We ran HSEsol on Zr<sub>4</sub>CuSe<sub>4</sub>S<sub>4</sub>(001) surface (F-43m) (15.6 Å thick layer) and found that its computed bandgap energy is 0.00 eV.

We ran hybrid DFT (HSE06) on Ca<sub>2</sub>AgAu<sub>3</sub>Ge<sub>2</sub>S<sub>8</sub> (P2) and found that its computed bandgap energy is 1.83 eV.